| compound | symmetry | case | functional | remark | result | expt. |
|---|---|---|---|---|---|---|
| MgAl2Te4 (magnesium aluminum telluride) | Amm2, orthorhombic | (0 1 1) slab | r2SCAN+rVV10 | may be polar | surface energy 0.42 J/m² | - |
| Ag2AuSn5P6 (silver gold tin phosphide) | Cm, monoclinic | - | r²SCAN | - | volume 23.1 Å³ per atom | - |
| LaThSc2Sb4 (lanthanum thorium scandium antimonide) | R-3m, rhombohedral | - | r²SCAN | - | magnetic moment 0.00 μB per atom | - |
| La2Bi2Th5O10 (lanthanum bismuth thorium oxide) | I4/mmm, tetragonal | - | HSE06 | - | calculated band gap 1.04 eV | - |
| PrOs4Si2 (praseodymium osmium silicide) | Cmmm, orthorhombic | - | Meep, on r2SCAN | - | contrast of the mask's dense lines 94.0 %; mask's difference in best focus between two pitches 6.6 nm | - |
| Sc2SnS5 (scandium tin sulfide) | C2/m, monoclinic | - | r²SCAN | - | density 3.33 g/cm³; energy above competing phases 47 meV/atom; cohesive energy 4.77 eV/atom | - |
| Cu2Te (copper telluride) | Fm-3m, cubic | - | r²SCAN | - | magnetic moment 0.00 μB per atom | - |
| MgGa2N2 (magnesium gallium nitride) | R-3m, rhombohedral | - | HSE06 | - | calculated band gap 2.39 eV | - |
| InB3O6 | R-3, rhombohedral | - | r²SCAN | - | shear modulus 22 GPa; Young's modulus 58 GPa | - |
| CsMn2FeO6 | C2/m | temperature: 300 | r2SCAN+U | without scattering by spins | lattice thermal conductivity in its best direction at 300 K by the Boltzmann equation in r2SCAN+U 14.43 W/(m K); mean lattice thermal conductivity with one isotope of each element at 300 K by the Boltzmann equation in r2SCAN+U 9.99 W/(m K); lattice thermal conductivity along a at 300 K by the Boltzmann equation in r2SCAN+U 13.76 W/(m K); lattice thermal conductivity along b at 300 K by the Boltzmann equation in r2SCAN+U 14.43 W/(m K); lattice thermal conductivity along c at 300 K by the Boltzmann equation in r2SCAN+U 2.40 W/(m K) | - |
| DyAlO3 (dysprosium aluminum oxide) | P63/mmc, hexagonal | - | r²SCAN | 4f moments left out | magnetic moment 0.00 μB per atom | - |
| CrFeB4 (chromium iron boride) | Pmmn, orthorhombic | - | r²SCAN | - | density 5.37 g/cm³; energy above competing phases 133 meV/atom; cohesive energy 5.64 eV/atom; states at Fermi level 0.26 per eV per atom | - |
| GeSi2O6 | C2/c, monoclinic | - | r²SCAN | - | magnetic moment 0.00 μB per atom | - |
| LiCd2AlTe4 (lithium cadmium aluminum telluride) | Pmn21, orthorhombic | - | r2SCAN+rVV10 | - | shear modulus 14 GPa; Young's modulus 36 GPa | - |
| RuN3F2 | P-1, triclinic | - | DD-r2SCANH with spin-orbit coupling | - | excess of the least direct gap over the band gap by DD-r2SCANH 0.03 eV | - |
| PdBi2 | Fm-3m | - | PBEsol | - | density 11.35 g/cm³; energy above competing phases -46 meV/atom; states at Fermi level 0.36 per eV per atom | PdBi2 (α, C2/m): density 11.65 g/cm³ (X-ray density) |